Relaxed structures from a DFT study of the etch step *Al + *NH2 + HF(g) + NH3(g) → *Al-F + NH3(g) + NH3(g) (HF turning NH2 into NH3, with NH3 as the proton's relay) on AlN(10-10), with one NH2 on each top Al and one H on each top N

They can include metastable forms, forms that only their symmetry keeps from distorting, and reference structures, such as a clean host or a free molecule. Many lattices were held, and may come from another functional. Learned potentials proposed many of the starting structures, and made any amorphous part.

A slab (48 Al, 1 F, 40 H and 61 N atoms), relaxed in r2SCAN+rVV10 with the first 72 atoms held:
150
Lattice="10.556 0 0 -4.6852 8.7729 0 0 0 30" pbc="T T F"
H 1.182 0.505 6
H 3.919 1.971 6
H 6.657 3.428 6
H -1.161 4.895 6
H 1.577 6.352 6
H 4.315 7.818 6
H 2.739 0.37 6.476
H 5.476 1.83 6.475
H 8.215 3.294 6.476
H 0.396 4.754 6.475
H 3.135 6.218 6.476
H 5.872 7.679 6.476
N 1.778 0.233 6.77
N 4.515 1.695 6.77
N 7.253 3.156 6.771
N -0.566 4.62 6.77
N 2.173 6.081 6.771
N 4.91 7.544 6.77
H 8.093 1.277 7.665
H 0.274 2.738 7.665
H 3.012 4.201 7.665
H 5.75 5.662 7.665
H -2.068 7.125 7.665
H 0.67 8.586 7.665
Al 1.391 0.721 8.49
Al 4.128 2.183 8.49
Al 6.866 3.645 8.49
Al -0.952 5.107 8.49
Al 1.786 6.569 8.49
Al 4.524 8.031 8.49
N 8.298 0.921 8.607
N 0.48 2.384 8.607
N 3.218 3.846 8.607
N 5.956 5.308 8.607
N -1.863 6.77 8.607
N 0.875 8.232 8.607
N 3.023 0.95 9.423
N 5.761 2.412 9.423
N -2.057 3.875 9.423
N 0.681 5.337 9.423
N 3.418 6.799 9.423
N -4.4 8.261 9.423
Al 6.633 0.752 9.457
Al 9.371 2.214 9.457
Al 1.553 3.676 9.457
Al 4.29 5.138 9.457
Al 7.028 6.6 9.457
Al -0.79 8.062 9.457
Al 0.003 0.001 11.213
N 6.924 0.212 11.232
Al 2.741 1.463 11.213
N -0.894 1.674 11.232
Al 5.479 2.925 11.213
N 1.843 3.136 11.232
Al -2.339 4.387 11.213
N 4.581 4.598 11.232
Al 0.398 5.849 11.213
N -3.237 6.06 11.232
Al 3.136 7.311 11.213
N -0.499 7.522 11.232
Al 5.278 0.001 12.131
N 1.648 0.213 12.116
Al 8.016 1.463 12.131
N 4.386 1.676 12.116
Al 0.198 2.925 12.131
N 7.124 3.138 12.116
Al 2.936 4.387 12.131
N -0.694 4.6 12.116
Al 5.673 5.849 12.131
N 2.043 6.062 12.116
Al -2.145 7.311 12.131
N 4.781 7.524 12.116
Al 1.371 0.735 13.906
N 8.294 0.945 13.921
Al 4.105 2.193 13.908
N 0.476 2.406 13.919
Al 6.844 3.655 13.903
N 3.214 3.867 13.919
Al -0.972 5.118 13.902
N 5.951 5.33 13.917
Al 1.764 6.58 13.902
N -1.866 6.793 13.916
Al 4.504 8.046 13.905
N 0.873 8.256 13.916
Al 6.648 0.732 14.821
N 3.012 0.945 14.811
Al -1.166 2.191 14.824
N 5.753 2.406 14.804
Al 1.57 3.65 14.824
N -2.064 3.864 14.795
Al 4.305 5.118 14.817
N 0.676 5.325 14.796
Al -3.515 6.585 14.812
N 3.412 6.792 14.796
Al -0.775 8.046 14.814
N -4.406 8.259 14.806
Al 0.001 0.025 16.587
N 6.929 0.213 16.612
Al 2.722 1.474 16.599
N -0.886 1.676 16.619
Al 5.453 2.943 16.578
N 1.841 3.132 16.616
Al 8.196 4.416 16.56
N 4.579 4.604 16.608
Al 0.391 5.876 16.565
N -3.241 6.068 16.595
Al 3.12 7.329 16.567
N -0.486 7.53 16.592
N 4.395 1.648 17.432
N 7.131 3.118 17.407
N -0.696 4.599 17.402
N 2.057 6.038 17.414
N 4.788 7.504 17.414
N 1.657 0.182 17.451
Al 8.028 1.445 17.531
Al 2.944 4.365 17.544
Al 5.685 5.83 17.525
Al -2.114 7.282 17.522
Al 0.606 8.753 17.544
Al 0.2 2.93 17.552
H 4.217 2.037 18.372
H 6.97 3.464 18.357
H -0.926 4.917 18.352
H 1.825 6.399 18.352
H 4.577 7.861 18.351
H 1.542 0.399 18.459
N 8.322 1.005 19.307
N 0.29 2.651 19.339
N 3.271 3.82 19.259
N 5.943 5.436 19.304
N -1.828 6.751 19.251
N 0.96 8.2 19.252
H -0.851 6.69 19.523
H 9.117 1.595 19.598
H 6.913 5.53 19.615
H 1.883 8.373 19.631
H 2.502 3.297 19.67
H 5.545 4.584 19.685
H 0.754 1.883 19.825
H 7.548 1.257 19.919
H -2.258 7.385 19.927
H 0.204 3.436 19.971
H 3.572 4.493 19.953
H 0.282 8.352 19.989
F 1.441 0.267 20.352
H 5.374 6.888 20.353
H 4.517 8.379 20.388
H -4.297 8.408 20.677
N 5.264 7.814 20.838
H 5.051 7.673 21.819

A slab (48 Al, 1 F, 40 H and 61 N atoms), relaxed in r2SCAN+rVV10 with the first 72 atoms held:
150
Lattice="10.556 0 0 -4.6852 8.7729 0 0 0 30" pbc="T T F"
H 1.182 0.505 6
H 3.919 1.971 6
H 6.657 3.428 6
H -1.161 4.895 6
H 1.577 6.352 6
H 4.315 7.818 6
H 2.739 0.37 6.476
H 5.476 1.83 6.475
H 8.215 3.294 6.476
H 0.396 4.754 6.475
H 3.135 6.218 6.476
H 5.872 7.679 6.476
N 1.778 0.233 6.77
N 4.515 1.695 6.77
N 7.253 3.156 6.771
N -0.566 4.62 6.77
N 2.173 6.081 6.771
N 4.91 7.544 6.77
H 8.093 1.277 7.665
H 0.274 2.738 7.665
H 3.012 4.201 7.665
H 5.75 5.662 7.665
H -2.068 7.125 7.665
H 0.67 8.586 7.665
Al 1.391 0.721 8.49
Al 4.128 2.183 8.49
Al 6.866 3.645 8.49
Al -0.952 5.107 8.49
Al 1.786 6.569 8.49
Al 4.524 8.031 8.49
N 8.298 0.921 8.607
N 0.48 2.384 8.607
N 3.218 3.846 8.607
N 5.956 5.308 8.607
N -1.863 6.77 8.607
N 0.875 8.232 8.607
N 3.023 0.95 9.423
N 5.761 2.412 9.423
N -2.057 3.875 9.423
N 0.681 5.337 9.423
N 3.418 6.799 9.423
N -4.4 8.261 9.423
Al 6.633 0.752 9.457
Al 9.371 2.214 9.457
Al 1.553 3.676 9.457
Al 4.29 5.138 9.457
Al 7.028 6.6 9.457
Al -0.79 8.062 9.457
Al 0.003 0.001 11.213
N 6.924 0.212 11.232
Al 2.741 1.463 11.213
N -0.894 1.674 11.232
Al 5.479 2.925 11.213
N 1.843 3.136 11.232
Al -2.339 4.387 11.213
N 4.581 4.598 11.232
Al 0.398 5.849 11.213
N -3.237 6.06 11.232
Al 3.136 7.311 11.213
N -0.499 7.522 11.232
Al 5.278 0.001 12.131
N 1.648 0.213 12.116
Al 8.016 1.463 12.131
N 4.386 1.676 12.116
Al 0.198 2.925 12.131
N 7.124 3.138 12.116
Al 2.936 4.387 12.131
N -0.694 4.6 12.116
Al 5.673 5.849 12.131
N 2.043 6.062 12.116
Al -2.145 7.311 12.131
N 4.781 7.524 12.116
Al 1.374 0.735 13.905
N 8.293 0.944 13.919
Al 4.106 2.191 13.907
N 0.478 2.406 13.918
Al 6.846 3.655 13.903
N 3.212 3.866 13.915
Al -0.969 5.118 13.904
N 5.951 5.328 13.915
Al 1.764 6.581 13.908
N -1.863 6.792 13.916
Al 4.5 8.044 13.903
N 0.869 8.254 13.92
Al 6.648 0.729 14.822
N 3.016 0.945 14.813
Al -1.165 2.189 14.821
N 5.756 2.405 14.802
Al 1.569 3.653 14.825
N -2.061 3.864 14.8
Al 4.298 5.119 14.804
N 0.673 5.328 14.806
Al -3.511 6.584 14.8
N 3.411 6.796 14.809
Al -0.775 8.043 14.825
N -4.407 8.253 14.79
Al -0.005 0.024 16.566
N 6.92 0.22 16.609
Al 2.719 1.486 16.599
N -0.887 1.675 16.611
Al 5.452 2.936 16.573
N 1.846 3.146 16.611
Al -2.342 4.404 16.567
N 4.58 4.598 16.59
Al 0.396 5.867 16.585
N -3.233 6.052 16.588
Al 3.115 7.341 16.594
N -0.5 7.515 16.613
N 1.655 0.186 17.406
N 4.393 1.652 17.431
N 7.127 3.123 17.416
N -0.686 4.581 17.436
Al 5.671 5.852 17.428
N 2.059 6.041 17.43
N 4.792 7.504 17.409
Al 8.036 1.44 17.543
Al -2.139 7.294 17.524
Al 0.218 2.898 17.572
Al 2.949 4.371 17.55
Al 0.599 8.748 17.551
H 1.386 0.348 18.392
H 4.229 2.027 18.377
H 7.02 3.387 18.395
H -0.896 4.894 18.389
H 1.836 6.423 18.366
H 4.828 7.827 18.393
N 8.176 1.044 19.312
N 0.556 2.546 19.317
N 3.348 3.861 19.267
N 5.884 5.4 19.291
N -2.05 6.785 19.29
N 0.943 8.19 19.258
H 5.595 4.443 19.505
H 9.089 0.726 19.64
H 2.592 3.262 19.615
H 6.863 5.594 19.57
H 1.794 8.646 19.601
H 0.42 1.608 19.693
H -1.146 6.721 19.744
F -4.503 8.451 19.725
H 5.252 5.984 19.902
H -2.646 7.384 19.867
H 7.842 1.715 19.993
H 0.253 3.204 20.025
H 3.454 4.602 19.956
H 0.226 8.293 19.967
H 3.212 7.268 20.654
H 4.795 7.672 20.805
N 4.117 6.912 20.951
H 4.054 6.71 21.942

A slab (48 Al, 1 F, 40 H and 61 N atoms), relaxed in r2SCAN+rVV10 with the first 72 atoms held:
150
Lattice="10.556 0 0 -4.6852 8.7729 0 0 0 30" pbc="T T F"
H 1.182 0.505 6
H 3.919 1.971 6
H 6.657 3.428 6
H -1.161 4.895 6
H 1.577 6.352 6
H 4.315 7.818 6
H 2.739 0.37 6.476
H 5.476 1.83 6.475
H 8.215 3.294 6.476
H 0.396 4.754 6.476
H 3.135 6.218 6.476
H 5.872 7.679 6.476
N 1.778 0.233 6.77
N 4.515 1.695 6.77
N 7.253 3.156 6.771
N -0.566 4.62 6.77
N 2.173 6.081 6.771
N 4.91 7.544 6.77
H 8.093 1.277 7.665
H 0.274 2.738 7.665
H 3.012 4.201 7.665
H 5.75 5.662 7.665
H -2.068 7.125 7.665
H 0.67 8.586 7.665
Al 1.391 0.721 8.49
Al 4.128 2.183 8.49
Al 6.866 3.645 8.49
Al -0.952 5.107 8.49
Al 1.786 6.569 8.49
Al 4.524 8.031 8.49
N 8.298 0.921 8.607
N 0.48 2.384 8.607
N 3.218 3.846 8.607
N 5.956 5.308 8.607
N -1.863 6.77 8.607
N 0.875 8.232 8.607
N 3.023 0.95 9.423
N 5.761 2.412 9.423
N -2.057 3.875 9.423
N 0.681 5.337 9.423
N 3.418 6.799 9.423
N -4.4 8.261 9.423
Al 6.633 0.752 9.457
Al 9.371 2.214 9.457
Al 1.553 3.676 9.457
Al 4.29 5.138 9.457
Al 7.028 6.6 9.457
Al -0.79 8.062 9.457
Al 0.003 0.001 11.213
N 6.924 0.212 11.232
Al 2.741 1.463 11.213
N -0.894 1.674 11.232
Al 5.479 2.925 11.213
N 1.843 3.136 11.232
Al -2.339 4.387 11.213
N 4.581 4.598 11.232
Al 0.398 5.849 11.213
N -3.237 6.06 11.232
Al 3.136 7.311 11.213
N -0.499 7.522 11.232
Al 5.278 0.001 12.131
N 1.648 0.213 12.116
Al 8.016 1.463 12.131
N 4.386 1.676 12.116
Al 0.198 2.925 12.131
N 7.124 3.138 12.116
Al 2.936 4.387 12.131
N -0.694 4.6 12.116
Al 5.673 5.849 12.131
N 2.043 6.062 12.116
Al -2.145 7.311 12.131
N 4.781 7.524 12.116
Al 1.374 0.735 13.905
N 8.293 0.944 13.919
Al 4.106 2.191 13.907
N 0.478 2.406 13.918
Al 6.846 3.654 13.903
N 3.212 3.866 13.916
Al -0.969 5.118 13.904
N 5.951 5.328 13.915
Al 1.764 6.581 13.908
N -1.862 6.792 13.916
Al 4.5 8.044 13.903
N 0.869 8.254 13.92
Al 6.648 0.729 14.822
N 3.016 0.945 14.813
Al -1.164 2.189 14.821
N 5.756 2.406 14.802
Al 1.569 3.653 14.826
N -2.061 3.863 14.799
Al 4.298 5.119 14.804
N 0.673 5.328 14.806
Al -3.511 6.584 14.8
N 3.411 6.796 14.809
Al -0.775 8.043 14.825
N -4.407 8.253 14.79
Al -0.004 0.024 16.567
N 6.921 0.22 16.61
Al 2.719 1.486 16.6
N -0.886 1.675 16.611
Al 5.453 2.936 16.573
N 1.847 3.145 16.612
Al -2.342 4.404 16.567
N 4.581 4.599 16.59
Al 0.395 5.867 16.585
N -3.233 6.052 16.587
Al 3.115 7.341 16.593
N -0.499 7.516 16.612
N 1.656 0.186 17.406
N 4.394 1.653 17.431
N 7.128 3.123 17.416
N -0.686 4.582 17.434
Al 5.672 5.851 17.429
N 2.059 6.04 17.43
N 4.792 7.504 17.41
Al 8.036 1.44 17.544
Al -2.138 7.294 17.523
Al 0.218 2.899 17.572
Al 2.949 4.371 17.551
Al 0.599 8.749 17.551
H 1.383 0.339 18.394
H 4.228 2.03 18.376
H 7.021 3.389 18.395
H -0.896 4.894 18.388
H 1.835 6.421 18.365
H 4.813 7.826 18.393
N 8.186 1.035 19.31
N 0.552 2.56 19.32
N 3.35 3.862 19.268
N 5.895 5.402 19.291
N -2.049 6.784 19.289
N 0.94 8.191 19.258
H 5.612 4.445 19.509
H 9.107 0.744 19.638
H 2.586 3.275 19.619
H 6.876 5.601 19.561
H 1.795 8.635 19.605
H 0.447 1.617 19.695
H -1.145 6.712 19.741
F -4.466 8.469 19.729
H 5.267 5.986 19.908
H -2.638 7.39 19.866
H 7.827 1.687 19.998
H 0.212 3.205 20.024
H 3.467 4.602 19.955
H 0.223 8.292 19.966
H 3.265 7.299 20.671
H 4.854 7.688 20.803
N 4.168 6.935 20.963
H 4.113 6.743 21.957

A slab (48 Al, 1 F, 40 H and 61 N atoms), relaxed in r2SCAN+rVV10 with the first 72 atoms held:
150
Lattice="10.556 0 0 -4.6852 8.7729 0 0 0 30" pbc="T T F"
H 1.182 0.505 6
H 3.919 1.971 6
H 6.657 3.428 6
H -1.161 4.895 6
H 1.577 6.352 6
H 4.315 7.818 6
H 2.739 0.37 6.476
H 5.476 1.83 6.475
H 8.215 3.294 6.476
H 0.396 4.754 6.475
H 3.135 6.218 6.476
H 5.872 7.679 6.476
N 1.778 0.233 6.77
N 4.515 1.695 6.77
N 7.253 3.156 6.771
N -0.566 4.62 6.77
N 2.173 6.081 6.771
N 4.91 7.544 6.77
H 8.093 1.277 7.665
H 0.274 2.738 7.665
H 3.012 4.201 7.665
H 5.75 5.662 7.665
H -2.068 7.125 7.665
H 0.67 8.586 7.665
Al 1.391 0.721 8.49
Al 4.128 2.183 8.49
Al 6.866 3.645 8.49
Al -0.952 5.107 8.49
Al 1.786 6.569 8.49
Al 4.524 8.031 8.49
N 8.298 0.921 8.607
N 0.48 2.384 8.607
N 3.218 3.846 8.607
N 5.956 5.308 8.607
N -1.863 6.77 8.607
N 0.875 8.232 8.607
N 3.023 0.95 9.423
N 5.761 2.412 9.423
N -2.057 3.875 9.423
N 0.681 5.337 9.423
N 3.418 6.799 9.423
N -4.4 8.261 9.423
Al 6.633 0.752 9.457
Al 9.371 2.214 9.457
Al 1.553 3.676 9.457
Al 4.29 5.138 9.457
Al 7.028 6.6 9.457
Al -0.79 8.062 9.457
Al 0.003 0.001 11.213
N 6.924 0.212 11.232
Al 2.741 1.463 11.213
N -0.894 1.674 11.232
Al 5.479 2.925 11.213
N 1.843 3.136 11.232
Al -2.339 4.387 11.213
N 4.581 4.598 11.232
Al 0.398 5.849 11.213
N -3.237 6.06 11.232
Al 3.136 7.311 11.213
N -0.499 7.522 11.232
Al 5.278 0.001 12.131
N 1.648 0.213 12.116
Al 8.016 1.463 12.131
N 4.386 1.676 12.116
Al 0.198 2.925 12.131
N 7.124 3.138 12.116
Al 2.936 4.387 12.131
N -0.694 4.6 12.116
Al 5.673 5.849 12.131
N 2.043 6.062 12.116
Al -2.145 7.311 12.131
N 4.781 7.524 12.116
Al 1.375 0.73 13.903
N 8.291 0.939 13.918
Al 4.106 2.198 13.903
N 0.481 2.404 13.916
Al 6.844 3.66 13.9
N 3.22 3.875 13.926
Al -0.974 5.12 13.9
N 5.954 5.332 13.92
Al 1.758 6.583 13.9
N -1.867 6.79 13.918
Al 4.504 8.039 13.902
N 0.86 8.256 13.923
Al 6.637 0.737 14.812
N 3.019 0.946 14.799
Al -1.165 2.186 14.808
N 5.751 2.418 14.808
Al 1.568 3.662 14.814
N 8.496 3.854 14.785
Al 4.317 5.129 14.838
N 0.669 5.334 14.799
Al -3.503 6.57 14.832
N 3.406 6.791 14.789
Al -0.788 8.035 14.845
N -4.401 8.247 14.796
Al 3.093 7.332 16.549
Al -0.003 0.011 16.562
N 6.908 0.216 16.596
Al 2.741 1.489 16.566
N -0.884 1.664 16.601
Al 5.457 2.981 16.576
N 1.855 3.141 16.601
Al -2.338 4.402 16.55
N 4.606 4.651 16.649
Al 0.35 5.883 16.572
N -3.218 6.034 16.606
N -0.541 7.53 16.64
N 1.667 0.227 17.417
N 4.399 1.675 17.429
N 7.143 3.107 17.404
N -0.677 4.547 17.402
N 2.029 6.051 17.409
N 4.735 7.526 17.393
Al 8.029 1.426 17.5
Al 0.216 2.903 17.519
Al 2.94 4.394 17.512
Al 0.585 8.757 17.526
Al 5.752 5.938 17.636
Al -2.218 7.257 17.714
H -0.9 4.974 18.322
H 1.828 6.42 18.349
H 4.58 7.917 18.329
H 1.451 0.511 18.374
H 4.205 2.027 18.374
H 7.039 3.378 18.38
F 6.746 7.031 18.868
N 8.342 1.014 19.282
N 0.368 2.547 19.317
N 3.136 3.837 19.269
N -1.39 6.659 19.259
N 1.04 8.307 19.256
N 5.604 4.996 19.4
H 9.214 1.482 19.548
H 2.327 3.261 19.505
H 5.066 4.122 19.469
H -0.409 6.822 19.456
H 1.98 8.571 19.528
H 0.763 1.769 19.826
H 6.524 4.927 19.827
H 7.644 1.348 19.942
H 0.143 3.276 19.983
H 3.151 4.567 19.976
H 5.079 5.684 19.98
H 0.415 8.532 20.02
H -1.913 6.699 20.123
H 3.948 7.913 20.374
N 3.885 7.001 20.846
H 2.888 6.818 20.929
H 4.232 7.142 21.791

A slab (48 Al, 1 F, 40 H and 61 N atoms), relaxed in r2SCAN+rVV10 with the first 72 atoms held:
150
Lattice="10.556 0 0 -4.6852 8.7729 0 0 0 30" pbc="T T F"
H 1.182 0.505 6
H 3.919 1.971 6
H 6.657 3.428 6
H -1.161 4.895 6
H 1.577 6.352 6
H 4.315 7.818 6
H 2.739 0.37 6.476
H 5.476 1.83 6.475
H 8.215 3.294 6.476
H 0.396 4.754 6.475
H 3.135 6.218 6.476
H 5.872 7.679 6.476
N 1.778 0.233 6.77
N 4.515 1.695 6.77
N 7.253 3.156 6.771
N -0.566 4.62 6.77
N 2.173 6.081 6.771
N 4.91 7.544 6.77
H 8.093 1.277 7.665
H 0.274 2.738 7.665
H 3.012 4.201 7.665
H 5.75 5.662 7.665
H -2.068 7.125 7.665
H 0.67 8.586 7.665
Al 1.391 0.721 8.49
Al 4.128 2.183 8.49
Al 6.866 3.645 8.49
Al -0.952 5.107 8.49
Al 1.786 6.569 8.49
Al 4.524 8.031 8.49
N 8.298 0.921 8.607
N 0.48 2.384 8.607
N 3.218 3.846 8.607
N 5.956 5.308 8.607
N -1.863 6.77 8.607
N 0.875 8.232 8.607
N 3.023 0.95 9.423
N 5.761 2.412 9.423
N -2.057 3.875 9.423
N 0.681 5.337 9.423
N 3.418 6.799 9.423
N -4.4 8.261 9.423
Al 6.633 0.752 9.457
Al 9.371 2.214 9.457
Al 1.553 3.676 9.457
Al 4.29 5.138 9.457
Al 7.028 6.6 9.457
Al -0.79 8.062 9.457
Al 0.003 0.001 11.213
N 6.924 0.212 11.232
Al 2.741 1.463 11.213
N -0.894 1.674 11.232
Al 5.479 2.925 11.213
N 1.843 3.136 11.232
Al -2.339 4.387 11.213
N 4.581 4.598 11.232
Al 0.398 5.849 11.213
N -3.237 6.06 11.232
Al 3.136 7.311 11.213
N -0.499 7.522 11.232
Al 5.278 0.001 12.131
N 1.648 0.213 12.116
Al 8.016 1.463 12.131
N 4.386 1.676 12.116
Al 0.198 2.925 12.131
N 7.124 3.138 12.116
Al 2.936 4.387 12.131
N -0.694 4.6 12.116
Al 5.673 5.849 12.131
N 2.043 6.062 12.116
Al -2.145 7.311 12.131
N 4.781 7.524 12.116
Al 1.369 0.733 13.905
N 8.295 0.944 13.918
Al 4.106 2.195 13.905
N 0.478 2.407 13.92
Al 6.841 3.655 13.904
N 3.215 3.868 13.921
Al -0.973 5.117 13.902
N 5.95 5.331 13.919
Al 1.766 6.581 13.901
N -1.867 6.792 13.917
Al 4.503 8.043 13.905
N 0.872 8.255 13.916
Al 6.648 0.734 14.815
N 3.015 0.944 14.806
Al -1.169 2.193 14.82
N 5.748 2.407 14.81
Al 1.572 3.653 14.825
N 8.488 3.864 14.793
Al 4.307 5.118 14.825
N 0.678 5.326 14.792
Al -3.514 6.583 14.818
N 3.412 6.79 14.798
Al -0.774 8.043 14.814
N -4.406 8.257 14.805
Al 10.544 0.018 16.584
N 6.932 0.217 16.597
Al 2.727 1.475 16.583
N -0.887 1.676 16.612
Al 5.455 2.953 16.586
N 1.852 3.133 16.622
Al 8.197 4.413 16.561
N 4.581 4.608 16.619
Al 0.384 5.871 16.561
N -3.236 6.07 16.603
Al 3.122 7.331 16.571
N -0.489 7.531 16.596
N 1.659 0.18 17.439
N 4.39 1.653 17.435
N 7.129 3.117 17.412
N -0.692 4.581 17.385
N 2.045 6.046 17.421
N 4.782 7.503 17.418
Al 8.027 1.445 17.531
Al 0.2 2.928 17.529
Al -2.113 7.276 17.536
Al 0.62 8.753 17.526
Al 2.948 4.382 17.558
Al 5.695 5.844 17.553
H -0.914 4.985 18.315
H 1.515 0.525 18.392
H 4.217 1.87 18.421
H 6.951 3.462 18.362
H 1.811 6.402 18.358
H 4.576 7.848 18.366
N -1.661 6.662 19.2
N 8.366 0.959 19.261
N 0.426 2.523 19.323
N 3.182 4.103 19.339
N 6.047 5.536 19.314
N 0.959 8.268 19.253
H -0.743 6.98 19.508
H 9.265 1.268 19.615
H 1.346 2.855 19.622
H 1.919 8.314 19.574
H 6.964 5.286 19.656
H 3.471 3.265 19.829
H -0.236 3.036 19.903
H 5.328 5.066 19.853
H 7.675 1.134 19.981
H 2.743 4.721 20.009
H -2.286 6.754 19.988
H 0.36 8.655 19.976
F 3.259 1.023 20.298
H 0.563 0.856 20.375
H -3.975 7.964 20.423
H 2.374 0.516 20.559
N 1.051 0.064 20.831
H 0.81 0.057 21.816

A slab (48 Al, 1 F, 40 H and 61 N atoms), relaxed in r2SCAN+rVV10 with the first 72 atoms held:
150
Lattice="10.556 0 0 -4.6852 8.7729 0 0 0 30" pbc="T T F"
H 1.182 0.505 6
H 3.919 1.971 6
H 6.657 3.428 6
H -1.161 4.895 6
H 1.577 6.352 6
H 4.315 7.818 6
H 2.739 0.37 6.476
H 5.476 1.83 6.475
H 8.215 3.294 6.476
H 0.396 4.754 6.475
H 3.135 6.218 6.476
H 5.872 7.679 6.476
N 1.778 0.233 6.77
N 4.515 1.695 6.77
N 7.253 3.156 6.771
N -0.566 4.62 6.77
N 2.173 6.081 6.771
N 4.91 7.544 6.77
H 8.093 1.277 7.665
H 0.274 2.738 7.665
H 3.012 4.201 7.665
H 5.75 5.662 7.665
H -2.068 7.125 7.665
H 0.67 8.586 7.665
Al 1.391 0.721 8.49
Al 4.128 2.183 8.49
Al 6.866 3.645 8.49
Al -0.952 5.107 8.49
Al 1.786 6.569 8.49
Al 4.524 8.031 8.49
N 8.298 0.921 8.607
N 0.48 2.384 8.607
N 3.218 3.846 8.607
N 5.956 5.308 8.607
N -1.863 6.77 8.607
N 0.875 8.232 8.607
N 3.023 0.95 9.423
N 5.761 2.412 9.423
N -2.057 3.875 9.423
N 0.681 5.337 9.423
N 3.418 6.799 9.423
N -4.4 8.261 9.423
Al 6.633 0.752 9.457
Al 9.371 2.214 9.457
Al 1.553 3.676 9.457
Al 4.29 5.138 9.457
Al 7.028 6.6 9.457
Al -0.79 8.062 9.457
Al 0.003 0.001 11.213
N 6.924 0.212 11.232
Al 2.741 1.463 11.213
N -0.894 1.674 11.232
Al 5.479 2.925 11.213
N 1.843 3.136 11.232
Al -2.339 4.387 11.213
N 4.581 4.598 11.232
Al 0.398 5.849 11.213
N -3.237 6.06 11.232
Al 3.136 7.311 11.213
N -0.499 7.522 11.232
Al 5.278 0.001 12.131
N 1.648 0.213 12.116
Al 8.016 1.463 12.131
N 4.386 1.676 12.116
Al 0.198 2.925 12.131
N 7.124 3.138 12.116
Al 2.936 4.387 12.131
N -0.694 4.6 12.116
Al 5.673 5.849 12.131
N 2.043 6.062 12.116
Al -2.145 7.311 12.131
N 4.781 7.524 12.116
Al 1.37 0.733 13.906
N 8.294 0.943 13.917
Al 4.107 2.194 13.905
N 0.477 2.407 13.918
Al 6.843 3.655 13.903
N 3.216 3.869 13.917
Al -0.974 5.119 13.903
N 5.952 5.33 13.918
Al 1.766 6.582 13.903
N -1.866 6.794 13.919
Al 4.502 8.043 13.904
N 0.872 8.256 13.92
Al 6.651 0.732 14.823
N 3.015 0.944 14.806
Al -1.17 2.193 14.816
N 5.753 2.404 14.804
Al 1.571 3.658 14.817
N 8.488 3.866 14.797
Al 4.306 5.118 14.82
N 0.673 5.33 14.795
Al -3.512 6.582 14.817
N 3.412 6.793 14.804
Al -0.773 8.045 14.821
N 6.147 8.253 14.801
Al 10.544 0.019 16.577
N 6.934 0.222 16.612
Al 2.72 1.483 16.583
N -0.888 1.676 16.601
Al 5.463 2.941 16.578
N 1.854 3.145 16.604
Al 8.192 4.41 16.567
N 4.589 4.6 16.607
Al 0.386 5.874 16.567
N -3.232 6.069 16.607
Al 3.117 7.332 16.579
N -0.491 7.532 16.61
N 1.65 0.188 17.424
N 4.391 1.65 17.436
N 7.128 3.114 17.429
N -0.697 4.586 17.39
N 2.049 6.032 17.418
N 4.783 7.501 17.429
Al 8.048 1.453 17.549
Al 0.208 2.921 17.518
Al 2.953 4.373 17.54
Al 5.692 5.835 17.534
Al -2.124 7.304 17.539
Al 0.617 8.753 17.547
H 1.832 6.43 18.348
H 1.424 0.565 18.358
H 4.197 2.005 18.381
H 6.92 3.462 18.374
H -0.873 4.882 18.356
H 4.607 7.817 18.389
N 0.583 2.516 19.23
N 1.059 8.205 19.233
N 8.37 1.017 19.286
N 3.316 3.887 19.287
N 6.035 5.329 19.263
N -1.758 6.923 19.283
H 4.291 4.065 19.538
H 7.01 5.425 19.53
H 1.991 8.5 19.527
H 1.456 2.829 19.631
H -0.842 6.699 19.645
H 9.276 0.756 19.659
H 7.827 1.402 20.049
H -0.095 2.342 19.956
H 2.761 4.352 20.001
H 5.506 5.771 20.008
H -2.438 6.962 20.03
H 0.443 8.277 20.03
H 3.124 0.135 20.218
H 2.912 1.754 20.482
F -4.261 8.562 20.706
H 1.287 0.303 20.813
N 2.718 0.825 20.858
H 3.195 0.739 21.75
